Relaxed structures from a DFT study of interstitial H near the interface of monoclinic ZrO2(001) on amorphous SiO2

They can include metastable forms and reference structures, such as a clean host or a free molecule. Learned potentials proposed many of the starting structures, and made any amorphous part.

A periodic cell (HO356Si78Zr100, charge -1), relaxed in HSE06:
535
Lattice="11.6852 11.6515 0 -11.4247 11.6515 0 0 0 26.6745" pbc="T T T"
O -0.945 1.846 0.149
O 0.545 4.125 0.095
O 2.893 8.715 0.118
O -3.532 8.909 0.125
O 8.023 8.909 0.124
O -8.059 11.43 0.108
O 3.49 11.428 0.094
O -0.815 13.503 0.144
O 0.677 15.781 0.09
O 3.025 20.371 0.128
O 1.183 6.812 0.236
O 1.316 18.468 0.236
O -5.183 15.845 0.358
O 6.372 15.846 0.352
O 0.597 9.388 0.526
O -8.619 13.961 0.542
O 2.933 13.96 0.536
O 0.728 21.044 0.533
O -1.82 5.359 0.559
O 7.644 11.938 0.646
O -1.691 17.01 0.559
Zr -5.791 11.499 0.688
Zr 5.756 11.499 0.692
O -3.905 11.936 0.65
O -6.09 7.099 0.822
O 5.467 7.104 0.807
Zr 3.55 6.837 1.021
Zr -1.466 9.085 1.007
Zr 3.675 18.489 1.022
Zr -1.335 20.736 1.011
Zr 0.809 2.257 1.279
Zr -3.715 4.523 1.286
Zr 0.94 13.912 1.274
Zr -3.584 16.173 1.29
Zr 9.325 12.448 1.438
Zr -2.224 12.452 1.44
Zr -6.634 14.877 1.435
Zr 4.919 14.88 1.428
Zr 0.143 5.643 1.625
Zr -9.114 10.194 1.589
Zr 2.436 10.194 1.575
Zr 0.273 17.297 1.623
Zr -4.684 8.058 1.699
Zr 6.874 8.052 1.695
O 3.686 4.938 1.808
O -10.204 11.982 1.819
O 1.343 11.981 1.808
O 3.807 16.587 1.797
O -5.631 9.824 1.913
O 5.936 9.822 1.913
O -3.03 14.365 1.854
O 8.524 14.365 1.85
O -0.816 7.425 2.047
O -0.685 19.076 2.05
O -1.354 10.793 2.43
O 10.2 10.793 2.431
O -5.915 13.127 2.393
O 5.639 13.129 2.385
O -3.756 6.225 2.492
O -3.625 17.876 2.494
O 0.919 3.823 2.586
O -8.24 8.457 2.61
O 3.311 8.458 2.597
O 1.048 15.477 2.581
O -2.853 8.737 2.749
O -0.629 1.762 2.786
O 1.745 6.327 2.834
O 8.702 8.733 2.751
O -7.652 11.057 2.821
O 3.909 11.06 2.79
O -0.5 13.415 2.782
O 1.875 17.982 2.831
O -5.054 15.695 2.876
O 6.5 15.697 2.87
O -1.137 5.172 3.262
O 1.263 9.833 3.293
O -3.224 12.223 3.316
O 8.322 12.218 3.309
O -7.859 14.532 3.266
O 3.699 14.537 3.26
O -1.006 16.825 3.263
O 1.392 21.482 3.299
O 5.927 7.65 3.514
O -5.613 7.66 3.528
Zr -11.197 11.667 3.706
Zr 0.358 11.667 3.7
Zr -4.208 13.974 3.747
Zr 7.347 13.974 3.74
Zr 2.79 16.315 3.744
Zr 2.662 4.663 3.751
Zr -1.973 7.041 3.756
Zr -6.664 9.442 3.79
Zr 4.887 9.44 3.774
Zr -1.841 18.693 3.762
Zr 4.139 12.725 4.047
Zr -2.809 10.401 4.128
Zr 8.745 10.398 4.127
Zr -7.415 12.727 4.062
Zr -0.6 3.396 4.2
Zr -5.176 5.751 4.208
Zr 1.792 8.017 4.161
Zr -0.472 15.049 4.198
Zr -5.047 17.405 4.212
Zr 1.924 19.669 4.168
O 2.09 12.455 4.434
O 4.377 5.424 4.527
O -4.829 10.117 4.501
O 6.727 10.091 4.506
O -9.462 12.446 4.454
O 4.506 17.089 4.511
O -2.611 3.06 4.55
O -0.224 7.611 4.607
O -2.483 14.716 4.554
O -0.091 19.266 4.611
O 1.315 3.68 5.145
O -0.93 10.665 5.072
O 10.623 10.663 5.07
O -5.524 12.998 5.068
O 6.029 12.997 5.053
O 1.442 15.335 5.138
O -3.274 5.995 5.151
O -7.886 8.339 5.194
O 3.665 8.339 5.179
O -3.147 17.647 5.153
O -0.29 1.484 5.385
O 2.108 6.128 5.45
O -2.5 8.456 5.415
O -7.113 10.815 5.391
O 4.435 10.819 5.356
O -0.163 13.138 5.381
O -4.743 15.464 5.439
O 6.815 15.464 5.43
O 2.238 17.781 5.446
O -2.368 20.107 5.421
O 1.372 9.056 5.941
O 8.35 11.422 5.94
O -7.8 13.732 5.942
O 3.753 13.727 5.929
O 1.509 20.712 5.95
O -0.97 4.436 5.994
O -3.203 11.417 5.955
O -0.842 16.089 5.993
O -5.544 6.665 6.085
O 6.007 6.681 6.08
Zr 1.613 1.75 6.343
Zr -5.207 11.054 6.346
Zr 6.341 11.051 6.333
Zr 1.744 13.404 6.333
Zr -2.997 4.085 6.401
Zr 3.969 6.414 6.432
Zr -0.601 8.684 6.397
Zr -2.87 15.746 6.405
Zr 4.099 18.066 6.423
Zr -0.473 20.336 6.405
Zr -1.441 12.079 6.747
Zr 10.108 12.073 6.742
Zr 5.485 14.433 6.747
Zr 0.788 5.107 6.833
Zr -3.787 7.411 6.831
Zr -8.416 9.74 6.787
Zr 3.14 9.745 6.769
Zr -6.066 14.435 6.759
Zr 0.915 16.76 6.829
Zr -3.662 19.071 6.845
O -4.758 9.207 7.148
O -9.38 11.543 7.085
O 2.154 11.542 7.055
O 4.428 4.586 7.199
O 6.826 9.228 7.19
O -2.365 13.917 7.186
O 9.195 13.914 7.182
O 4.548 16.238 7.17
O -0.126 6.915 7.286
O 0.005 18.567 7.286
O -0.604 10.373 7.672
O -5.18 12.724 7.694
O 6.373 12.723 7.674
O 1.79 15.044 7.746
O -0.464 22.03 7.665
O 1.656 3.39 7.756
O -2.921 5.712 7.807
O -7.521 8.036 7.803
O 4.023 8.046 7.779
O -2.792 17.371 7.807
O 4.84 10.605 7.914
O 0.117 1.289 7.999
O -6.709 10.601 7.979
O 0.244 12.949 7.997
O -4.325 15.306 8.043
O 7.229 15.302 8.036
O 2.485 5.951 8.081
O -2.105 8.252 8.087
O 2.619 17.613 8.076
O -1.973 19.902 8.097
O 2.018 9.398 8.528
O 8.989 11.722 8.537
O 2.152 21.029 8.541
O -2.542 11.738 8.555
O -7.116 14.112 8.583
O 4.449 14.136 8.563
O -0.322 4.741 8.66
O -4.832 7.099 8.723
O 6.701 7.09 8.718
O -0.184 16.391 8.658
Zr -10.459 11.202 8.929
Zr 1.11 11.221 8.926
Zr 3.357 4.255 9.04
Zr -5.826 8.886 8.994
Zr 5.712 8.899 9.013
Zr -3.44 13.549 8.959
Zr 8.104 13.545 8.957
Zr 3.491 15.897 9.019
Zr -1.237 6.568 9.133
Zr -1.099 18.218 9.137
Zr -6.691 12.265 9.326
Zr 4.876 12.252 9.304
Zr 0.153 2.921 9.42
Zr -2.094 9.926 9.394
Zr 9.42 9.934 9.411
Zr 0.298 14.574 9.424
Zr -4.387 5.254 9.475
Zr 2.497 7.645 9.485
Zr -4.263 16.919 9.481
Zr 2.651 19.272 9.49
O -8.697 11.901 9.709
O 2.843 11.974 9.654
O -4.088 9.605 9.784
O -1.841 2.433 9.933
O 7.455 9.511 9.872
O -1.703 14.089 9.94
O -6.267 16.587 9.925
O 5.286 16.6 9.898
O 0.531 7.143 9.974
O 0.691 18.796 9.966
O -0.215 10.228 10.23
O -0.109 21.863 10.217
O -4.795 12.51 10.295
O 6.768 12.532 10.268
O 2.155 14.882 10.342
O 2.019 3.199 10.35
O -2.529 5.42 10.445
O -7.103 7.817 10.427
O 4.404 7.778 10.363
O 5.112 10.424 10.435
O -2.4 17.037 10.423
O 0.47 0.978 10.606
O -6.352 10.308 10.567
O 0.611 12.645 10.619
O -4.024 14.965 10.58
O 7.539 14.978 10.579
O 2.871 5.617 10.692
O 3.014 17.293 10.68
O -1.764 7.967 10.796
O -1.607 19.556 10.804
O 2.146 8.867 11.146
O -7.077 13.286 11.11
O 4.486 13.299 11.089
O 2.259 20.56 11.146
O -2.51 11.044 11.187
O 9.026 11.032 11.167
O -0.229 3.895 11.297
O -0.087 15.567 11.298
Zr -2.278 3.643 11.647
O -4.789 6.197 11.573
Zr 2.499 12.83 11.585
Zr -9.097 12.853 11.584
Zr -2.137 15.314 11.636
O -4.655 17.881 11.603
Zr 4.764 5.988 11.689
Zr -4.425 10.543 11.664
Zr 4.897 17.613 11.672
Zr 0.149 8.312 11.761
H 5.893 8.811 11.847
Zr 7.1 10.382 11.772
Zr 6.308 13.833 11.818
Zr -5.253 13.876 11.832
Zr 0.252 19.944 11.768
Zr -7.677 9.535 11.933
Zr 4.015 9.488 11.911
Zr -0.709 11.627 11.891
Zr 10.811 11.605 11.872
Zr 1.563 4.614 12.073
Zr 1.705 16.272 12.063
O 3.077 11.193 12.313
O -3.95 8.841 12.44
O -8.504 11.222 12.371
Zr -3.065 7.104 12.455
O -6.381 15.54 12.546
O 5.189 15.542 12.518
Zr -2.914 18.765 12.544
O 1.46 6.894 12.623
O 1.618 18.565 12.613
O 8.037 8.96 12.709
O -0.455 9.905 12.73
O -0.301 21.554 12.726
O 2.569 2.899 12.902
O -4.179 12.342 12.933
O 7.366 12.307 12.938
O -1.727 13.288 12.892
O 9.82 13.276 12.884
O 2.713 14.57 12.893
O 4.009 7.702 13.033
O -7.533 7.772 13.044
O -2.139 4.974 13.145
O -6.058 10.616 13.139
O -3.745 14.743 13.086
O 7.805 14.714 13.081
O 5.465 10.645 13.177
O -10.746 12.253 13.219
O 0.826 12.261 13.239
O -1.96 16.612 13.157
O 3.282 5.401 13.338
O -0.987 7.105 13.254
O 3.457 17.087 13.317
O -0.828 18.753 13.304
Si 2.719 6.9 13.629
O -6.617 13.277 13.644
O 4.936 13.296 13.635
Si -7.4 14.79 13.587
Si 4.171 14.811 13.571
Si 2.875 18.576 13.624
O 0.455 4.796 13.682
Si 8.412 13.336 13.693
Si -3.132 13.37 13.699
O 0.635 16.457 13.698
Si -0.89 5.607 13.982
Si -0.722 17.244 14.009
O 1.588 9.879 14.322
Si -6.376 11.73 14.268
Si 5.15 11.765 14.291
O 1.732 21.505 14.309
O -3.404 6.999 14.447
Si -10.75 11.306 14.515
Si 0.801 11.327 14.542
O -3.271 18.564 14.517
O 2.303 7.452 15.1
O -0.712 11.043 15.107
O 10.859 11.013 15.107
O -7.644 11.209 15.079
O 3.87 11.27 15.097
O -7.481 15.2 15.105
O 4.106 15.233 15.088
O 2.455 19.093 15.105
O -3.229 13.348 15.326
O 8.328 13.328 15.322
O -5.295 11.911 15.445
O 6.23 11.931 15.468
O -1.054 5.388 15.586
Si 1.646 8.854 15.585
O -0.895 17.015 15.61
Si 1.792 20.494 15.587
O -2.474 9.126 15.692
O 9.104 9.076 15.725
O -9.961 11.969 15.792
O 1.561 11.977 15.841
Si -3.229 7.689 15.877
Si -3.085 19.299 15.923
O 0.118 8.728 16.084
Si -1.093 9.823 16.11
O 0.27 20.36 16.094
Si -0.946 21.449 16.117
Si -8.641 11.193 16.329
Si -4.532 13.042 16.289
Si 7.028 13.049 16.295
Si 2.891 11.202 16.357
O -4.677 7.898 16.545
O -5.424 14.392 16.532
O 6.15 14.409 16.535
O 6.892 7.883 16.578
Si -6.819 15.24 16.56
Si 4.749 15.245 16.552
O -8.996 9.64 16.688
O 2.549 9.64 16.691
O 4.755 5.157 16.902
O 4.889 16.81 16.912
Si -1.192 5.841 17.126
O -2.425 6.878 17.058
O -2.288 18.485 17.103
Si -1.044 17.462 17.151
O -7.922 14.598 17.541
O 3.641 14.58 17.513
O 0.179 6.552 17.608
O -1.213 10.415 17.593
O 10.361 10.408 17.594
O -8.021 11.948 17.602
O 3.511 11.934 17.644
O 0.318 18.189 17.634
O -6.906 7.733 17.738
O 4.646 7.736 17.731
O -4.203 12.406 17.739
O 7.36 12.41 17.743
Si -5.403 8.358 17.892
Si 6.145 8.363 17.904
Si 4.226 6.192 18.035
O -5.178 9.949 17.991
O 6.366 9.955 17.986
Si 4.361 17.841 18.046
O -1.424 4.678 18.277
O 2.645 6.085 18.266
O -1.268 16.294 18.296
O 2.782 17.728 18.288
Si -8.352 13.317 18.404
Si 3.206 13.326 18.415
O 1.503 1.677 18.753
Si -4.469 11.172 18.781
Si 7.087 11.171 18.777
O 1.639 13.369 18.774
Si 1.189 6.426 18.854
Si 1.327 18.069 18.879
Si 10.144 10.704 19.15
Si -1.412 10.716 19.15
O -4.854 7.743 19.302
O 6.68 7.76 19.323
O 5.005 5.719 19.367
O -3.015 10.819 19.427
O 8.539 10.8 19.416
O 5.143 17.367 19.375
O -0.617 12.073 19.509
O 10.926 12.064 19.52
O 1.245 7.799 19.683
O -7.432 13.363 19.714
O 4.137 13.384 19.717
O 1.387 19.449 19.698
Si -0.751 4.401 19.757
O 0.628 5.253 19.817
Si -0.612 16.045 19.787
O 0.765 16.901 19.849
Si 0.389 1.471 19.913
O -5.54 11.51 19.944
O 6.022 11.516 19.942
Si 0.527 13.128 19.928
O -0.732 9.536 20.034
O -0.604 21.175 20.036
O -0.39 2.866 20.067
O -0.256 14.515 20.122
Si -5.369 6.479 20.163
Si 6.172 6.482 20.168
O -4.133 5.487 20.403
O -4.014 17.144 20.406
O -9.726 10.195 20.52
O 1.837 10.188 20.516
Si 0.707 9.014 20.572
Si 0.839 20.665 20.579
Si -6.587 12.45 20.73
Si 4.976 12.457 20.728
O -1.721 4.844 20.98
O -1.598 16.504 20.989
O -10.234 12.632 21.256
O 1.326 12.618 21.264
Si -3.181 5.02 21.619
O -6.032 6.876 21.597
O 5.505 6.872 21.601
Si -9.335 11.317 21.637
Si 2.231 11.306 21.635
O -7.731 11.638 21.585
O 3.832 11.637 21.576
O -5.616 13.42 21.57
O 5.946 13.419 21.576
Si -3.061 16.676 21.621
O 0.551 8.574 22.128
O -6.165 15.908 22.104
O 5.397 15.911 22.098
O 0.684 20.228 22.136
O -3.658 15.258 22.205
O 7.905 15.257 22.207
Si -5.165 14.683 22.445
Si 6.396 14.686 22.446
Si 5.083 5.757 22.696
Si 5.223 17.412 22.69
O -3.194 6.198 22.757
O -3.075 17.853 22.759
O -9.799 10.69 23.08
O 1.773 10.674 23.078
O 3.592 5.88 23.241
O 3.731 17.537 23.235
Si 0.781 9.422 23.487
Si 0.907 21.08 23.492
O -5.478 5.909 23.963
O -0.637 9.937 24.041
O -5.35 14.142 23.968
O 6.207 14.152 23.971
O -5.356 17.562 23.967
O -0.517 21.581 24.044
Si -4.067 6.657 24.063
Si -3.945 18.311 24.067
O -4.318 8.229 24.317
O 7.23 8.232 24.32
O -1.197 12.367 24.438
O 10.361 12.362 24.44
O -0.21 3.003 24.522
O 1.734 4.696 24.461
O -0.075 14.661 24.517
O 1.864 16.365 24.457
O -3.15 10.477 24.563
O 8.398 10.48 24.566
Si 3.241 5.198 24.676
O 1.356 8.485 24.672
O -7.868 13.112 24.681
O 3.685 13.119 24.673
Si 3.375 16.86 24.672
O 1.491 20.151 24.678
O -0.733 5.532 24.852
Si -1.632 10.865 24.889
Si 9.917 10.863 24.891
O -0.607 17.186 24.85
Si -6.589 14.105 24.987
Si 4.963 14.112 24.984
O -7.242 15.572 25.03
O 4.31 15.579 25.029
Si 0.349 4.384 25.163
Si 0.481 16.042 25.158
Si -0.349 1.623 25.306
Si -0.22 13.281 25.301
O -3.301 6.079 25.37
Si -4.165 9.482 25.358
Si 7.384 9.484 25.361
O -3.174 17.734 25.372
O -10.272 12.728 25.748
O 1.281 12.731 25.739
O 3.458 6.229 25.843
O -5.493 10.283 25.777
O 6.055 10.282 25.781
O 3.595 17.893 25.838
Si -1.765 6.259 25.86
Si -1.638 17.911 25.861
O -1.323 7.771 26.093
Si -8.639 12.759 26.068
Si 2.914 12.761 26.059
O -1.192 19.422 26.098
Si 1.395 8.292 26.275
Si 1.527 19.952 26.28
O -6.157 13.513 26.447
O 5.393 13.515 26.443
O -1.495 10.849 26.506
O 10.055 10.847 26.508
